Simulation summary

crystal, space group, case, method, remark, result
Si, -, "defect pair of tin on a lattice site and gallium on a lattice site, charge 0, spin 1/2, about C3v symmetry, nucleus: Ga with 3 Si at 2.36 to 2.37 Å and 1 Sn at 2.66 Å, part of the defect, 2.66 Å from the atom with the most spin", HSE06, probably depends on the cell's size, site spin magnetisation (Voronoi-cell integration) 0.137 electrons; PAW-sphere s spin population of the atom 0.002 electrons; integrated p spin density inside the atomic PAW sphere 0.106 electrons; d-projected spin magnetization within the atom's PAW sphere 0.012 electrons
gas-phase reaction MoOCl4 → MoOCl3 + Cl, -, -, a collision-limit estimate on ωB97M(2)//PBE0-D3(BJ), not checked against measurements, upper bound on log10(k∞/s⁻¹) at 200 °C -4.2; upper bound on log10(k∞/s⁻¹) at 300 °C -0.4; upper bound on log10(k∞/s⁻¹) at 400 °C 2.3
gaseous SeMe, -, name: methylselenium, CCSD(T)//ωB97X-D3(BJ), not checked against measurements, IE_v 8.87 eV; adiabatic ionization potential 8.86 eV; vertical first electron affinity 1.69 eV; adiabatic electron affinity Eea 1.72 eV; anion vertical electron detachment energy (VEDE) 1.76 eV
pristine W(110), -, "reaction HfCp(NMe2)3 → C11H22HfN3* + H* (by C-H scission; HfCp(NMe2)3 = (cyclopentadienyl)tris(dimethylamido)hafnium) at a full inhibitor layer of trimethoxy(phenyl)silane (bound by SiPh(OMe)3 → SiC9H13O3* + ½ H2; 1.3 per nm²), less one molecule per cell,, in-plane cell area 1.48 nm²", rev-vdW-DF2//r2SCAN+rVV10, not checked against measurements; a spectator ligand has slipped on or left its metal, reaction energy from the separated reactants to the adsorbed products -2.07 eV
dissociation of adsorbed H2O into adsorbed OH and H on CH2CHCH2-precovered Mo(110) (2.7 CH2CHCH2 per nm²), -, slab cell with a surface area of 1.12 nm², harmonic transition-state theory on r2SCAN+rVV10//rev-vdW-DF2, the same calculation in rev-vdW-DF2 missed its lab check on clean surfaces' barriers; any barrier to entering the layer is left out, "log₁₀ of the reaction probability per gas-surface collision at 300 °C, without blocking by the layer -0.1"
nickel silicide Ni2Si, Pnma, H_i migration, RPBE on rescaled r2SCAN geometries, not checked against measurements; reaching this path from the most stable site may cost more, Em along [010] (no ZPE) 0.33 eV; migration energy Em along [010] including r2SCAN ZPE 0.35 eV
titanium nitride TiN, Fm-3m, "close-packed B-type step (triangular microfacet) on the N-terminated (111) surface, vicinal (332), terrace width = 13.8 Å, step height = 1 layer, unreconstructed, minimum-energy edge termination (PBEsol, midpoint μ), CN_min = 3 (N), N deficit vs bulk + terraces = 0.67 atoms/period, site: N with CN = 4, r_cut = 2.53 Å", PBEsol, -, outward displacement from the bulk position normal to the vicinal surface -0.17 angstrom; average bond length change relative to bulk -4.3 %
reaction Ru(CH3C(O)CHC(CH2)O)(acac)2* → Ru(acac)2* + CH3C(O)CHC(CH2)O* on Ru(10-15), -, acac: acetylacetonate, RPBE//rev-vdW-DF2, this method puts whole depositions too far uphill, ΔE of reaction with adsorbates at infinite separation -1.37 eV
amorphous In-Ga-Zn oxide (In:Ga:Zn = 3:1:1), -, "Ga atom (bonded to 5 O; 3.92 Å from the defect) at an O vacancy (charge 0; the missing O was bonded to 2 In and 1 Zn; nearest metals In at 1.7 Å, Zn at 1.8 Å, In at 1.9 Å, In at 3.3 Å and Zn at 3.3 Å)", LAK on r2SCAN geometries, such values missed their lab check; a learned potential made the glass; it may ionize in a larger cell; includes a lasting rearrangement of the glass, ⁷¹Ga quadrupolar coupling constant C_Q 15.9 MHz
amorphous SiO2 with 4.1 OH per nm², -, "reaction O-SiH2(NHtBu)* + H2O → O-SiH2(OH)* + tBuNH2 (co-reactant's ligand exchange; following O-H* + SiH2(NHtBu)2 → O-SiH2(NHtBu)* + tBuNH2; the grafted Si is bonded to one O of the surface), 1.45 nm² cell", ωB97M-V//r2SCAN+rVV10, r2SCAN+rVV10 missed its lab check on barriers; a higher saddle may lie on the way; one patch of a glass that a learned potential made; the by-product is still bonded, reverse activation barrier measured from the adsorbed final state 0.25 eV
β-Ga2O3, -, "carbon incorporated on the oxygen sublattice, charge 0, at a 3-fold site of O, Cs symmetry, local vibrational mode: the only one", PBEsol at r2SCAN's lattice, "its lab check passed, but had no case like this; may lie within the host's longitudinal optical band", harmonic vibrational frequency 803 1/cm
"Ru single atom on pristine GaS monolayer, free-standing", -, -, rev-vdW-DF2 on r2SCAN+rVV10 geometries, "not checked against measurements; a trap on the path costs more to leave; the highest hop lies on one face, not in the crossing", energy barrier for passing through the monolayer from the landing site 0.12 eV
a-InGaO (In:Ga = 2:1), -, "O atom (bonded to 4 In; 2.72 Å from the defect) at interstitial H (charge +1; as a hydroxyl; nearest metals In at 2.4 Å, In at 2.6 Å, In at 2.7 Å, In at 2.7 Å and Ga at 2.9 Å)", LAK on r2SCAN geometries, "such values missed their lab check; a learned potential made the glass; the sign means little, as η is near 1", ¹⁷O quadrupolar coupling constant C_Q -3.17 MHz
"SiCl2CH3(ads) → CH3(ads) + SiCl2(ads) on TiSi(210) (Si termination, cell axes b < c < a)", -, -, rev-vdW-DF2, not checked against measurements, ΔE of reaction with adsorbates at infinite separation 0.68 eV
Si-Si bond cleavage in Si(OH)2F-SiH3 (a cluster model of silicon) by HF2⁻ in aqueous solution, -, "with 3 extra explicit water molecules and 1 M etchant, via an associative route", ωB97M-V/SMD//B3LYP-D4, this method missed its lab check, "electronic energy ΔE of the prereaction complex referenced to the free reactants -55.7 kJ mol⁻¹; Eel(TS1, Si-F formation) − Eel(separated reactants) -43.7 kJ mol⁻¹; electronic energy ΔE of the first intermediate (an adduct) with the separated reactants as zero -61.6 kJ mol⁻¹; E_elec of the Si–Si cleavage transition state TS2 relative to the sum of the isolated reactant energies 3.4 kJ mol⁻¹; electronic energy ΔE of intermediate 2 (after bond scission, with a new group bound to the centre) referenced to the free reactants -20.4 kJ mol⁻¹; TS3 electronic energy (H transfer, vs. free reactants) -10.0 kJ mol⁻¹"
OH-terminated amorphous Al2O3 (7.2 OH nm⁻²), -, "O atom (bonded to H and C, and to Al of the surface) of intact adsorbed iPrOH, surface coverage 0.90 nm⁻²", HSE06 ΔSCF on r2SCAN+rVV10 geometries, "one small patch, and a learned potential made the glass; the surface is metastable, as it has a lower form", binding energy Eb of the oxygen 1s level with respect to the vacuum level of the surface without adsorbates (calibrated to one measured line) 539.47 eV; ΔEB(O 1s) relative to the substrate line 3.48 eV
"Sm:Hf0.5Zr0.5O2 in the antipolar Pbca phase, 6.25 cation% Sm, with compensating V_O on 1.56% of O sites", -, "relaxed lattice parameters and positions (zero stress), one Hf15Zr15Sm2O63 SQS, no configurational averaging", r2SCAN+rVV10, -, V per cation 33.77 Å^3
4H-SiC, -, "chromium incorporated on the silicon sublattice, 4H phase, Si h-site, charge q = 0, 2 unpaired spins", HSE06, "from a small supercell, whose images affect the defect strongly", on-site IFC of Cr (softest axis) 22.3 eV/Å²; on-site force constant of Cr along the intermediate principal axis 22.5 eV/Å²; on-site force constant of Cr along the stiffest direction 22.5 eV/Å²
ZrO2 (polar orthorhombic Pca2₁) doped with Be on 3.12% of the cation sublattice and charge-balanced by vacancies on 1.56% of O sites, -, "cell relaxed to zero stress, single Zr31BeO63 SQS, all units switched together through Pbcm, oxygen penetrating the cation planes", LDA, not checked against measurements, "ferroelectric switching barrier 129.9 meV per formula unit; energy offset of the reversed-polarization state from the starting state, without dopant migration 10.4 meV per formula unit; Ps along c (ΔP/2) 70.8 μC/cm2"
gaseous VOBr⁻, -, "quartet, anion of: bromooxovanadium", r2SCAN-D4//ωB97X-D3(BJ), "the doublet is spin-contaminated, so the true gap may differ much", electronic energy of the doublet relative to the quartet 0.59 eV
glassy InGaZnO4, -, "O atom (bonded to 1 In and 3 Zn; 3.43 Å from the defect) at an O vacancy (charge 0; the missing O was bonded to 3 In and 1 Zn; nearest metals Zn at 1.6 Å, In at 1.6 Å, In at 2.3 Å, In at 2.5 Å and Ga at 3.6 Å)", r2SCAN, not checked against measurements; a learned potential made the glass; with the core hole its sign may differ, "initial-state contribution to the O 1s binding energy shift from the average over O atoms in the defect-free film -0.13 eV; O 1s binding energy shift in the initial-state approximation, relative to the same atom without the defect -0.02 eV"
"OH-covered monoclinic HfO2(-111) (2.3 terminal OH nm⁻², 2.3 bridging OH nm⁻²)", -, "band of the antisymmetric Hf-O stretch of O bonded to two Hf (mixed with the antisymmetric Hf-O stretch of O bonded to three Hf; one mode per cell) at the reacting site after the step O-H* + O-HfCl3* → (O)2HfCl2* + HCl (earlier: HfCl4 binds at O-H and loses Cl as HCl), 1.3 nm² per periodic cell", r2SCAN+rVV10, not checked against measurements; the product may have lower forms, "infrared intensity I⊥ (per cell, field perpendicular to the surface plane) 170 km/mol"
Ga + Ta system (two neutral atoms in free space), -, "lowest state found, positive when the dipole vector (− to +) points toward Ta", scalar-relativistic r2SCAN, -, electric dipole moment μ(r = 0.35 Å) -0.45 D; electric dipole moment μ(r = 0.4 Å) 1.63 D; electric dipole moment μ(r = 0.45 Å) 3.00 D; electric dipole moment μ(r = 0.5 Å) 3.38 D; electric dipole moment μ(r = 0.6 Å) 5.80 D; electric dipole moment μ(r = 0.7 Å) 3.69 D
wurtzite ZnO with Mg on 41.7% of the cation sites, -, "stress-free, one quasi-random Zn28Mg20O48 cell, lowest unconstrained path found for polarization reversal in 48 formula units", r2SCAN+rVV10, not checked against measurements; its saddle is one of uniform reversal, ferroelectric switching barrier 40.1 meV per formula unit
elementary step CCN* + * → C2* + N* on C54-TiSi2(111) with Si termination, -, -, rev-vdW-DF2, this method missed its lab check; the surface itself rearranges; a much lower path may exist, reaction barrier measured from the adsorbed reactant 1.30 eV
"stack of MoSe2, MoSe2 and WSe2 (bottom to top) in AbA CaC BcB stacking", -, "anion positions in capital letters, lowest plane first, strained to remove the lattice mismatch", HSE06 on r2SCAN+rVV10 geometries, not checked against measurements, VBM at Γ relative to the vacuum level above -5.371 eV; layer-projected weight of the valence band maximum (VBM) on layer 1 from the bottom 18 %; layer-projected weight of the valence band maximum (VBM) on layer 2 from the bottom 54 %; layer-projected weight of the valence band maximum (VBM) on layer 3 from the bottom 27 %; K-point conduction-band minimum (CBM) measured from the upper-surface vacuum level -3.741 eV; fraction of the CBM state localized on layer 1 from the bottom 0.00 %
gaseous MoO2Cl2(SMe2), -, name: dichloro(dimethyl sulfide)dioxomolybdenum, binary-encounter-Bethe (BEB) theory on Hartree-Fock orbitals with an ωB97M-V threshold, not checked against measurements; Hartree-Fock's electronic state may differ from DFT's, 100 eV total electron ionisation (EI) cross-section 20.1 Å²; 200 eV total electron ionisation (EI) cross-section 16.3 Å²; 500 eV total electron ionisation (EI) cross-section 9.72 Å²; 1000 eV total electron ionisation (EI) cross-section 5.93 Å²
calcium silicide CaSi, Cmcm, substitutional Ca on the Si sublattice paired with a single Si vacancy, r2SCAN + transition-state theory with r2SCAN vibrations, this method missed its lab check on diffusion in compounds; a lower path may exist; uses lower magnetic states in which it wasn't relaxed, "log10(D_defect,a / cm² s⁻¹) at 300 °C -24.0"
lutetium silicide LuSi, Cmcm, silicon vacancy, RPBE, the same calculation in r2SCAN missed its lab check on diffusion in compounds; a lower path may exist, "a-axis diffusion barrier 3.81 eV; sum of defect formation energy and migration barrier along a, stoichiometric crystal at 300 °C 5.66 eV; Em along b 3.93 eV; E_f + Em for diffusion along [010], stoichiometric crystal at 300 °C 5.78 eV"
an O vacancy near the interface of amorphous SiO2 on amorphous InGaZnO4, -, 6.4 Å into the amorphous InGaZnO4 from interface 1, HSE06, one site in one model; shallow levels aren't counted; a nearby site is lower; a lower state of another sort isn't counted; a lower structure may be missing, stable charge q between the valence and conduction band edges of a-InGaZnO4 2 e
SiCl2I2* → SiClI2* + Cl* on the Si-terminated tetragonal MoSi2(112) surface, -, -, rev-vdW-DF2, "this method missed its lab check; an adsorbate has partly split; the path may rise further; the barrier may be far too high, as the path may not begin at the reactant's lowest pose; only an estimate, as no saddle converged", reaction barrier measured from the adsorbed reactant 0.45 eV
gaseous InHI⁺, -, "singlet, cation of: hydridoiodoindium", ωB97X-D3(BJ), -, Hirshfeld atomic charge of In 0.87 e; Hirshfeld atomic charge of H 0.00 e; Hirshfeld atomic charge of I 0.13 e